Computed values

PBEsol gives Re diffusion along the coincidence interface of Mo(110) with β-Si₃N₄(0001) (15:2 heterointerface supercell, azimuthal angle 19.5°, misfit strain of 3.6% and 1.5% accommodated in Si₃N₄) (remark: the same calculation in r2SCAN missed its lab check; an idealized interface) a substitutional Re energy relative to the most stable Re site there of 0.00 eV, an E(Re_Mo + V_Mo pair) − E(most stable Re state there) of 1.11 eV and a Re interstitial(cy) energy relative to the Re ground-state configuration there of 1.02 eV.